Calculated properties

Within r2SCAN+U shifted to the HSE06 gap, FeSb3(PO4)6 (space group R3, no. 146) is found to have a direct absorption onset at α = 1 μm⁻¹ of 4.78 eV, a computed onset–gap separation (E_onset − E_gap) of 0.18 eV, a direct absorption onset at α = 10 μm⁻¹ of 4.98 eV, a direct-transition absorption coefficient α(589 nm) of 0.00 per μm and a photovoltaic efficiency limit of a 0.5 μm film from direct optical transitions of 0.0 %.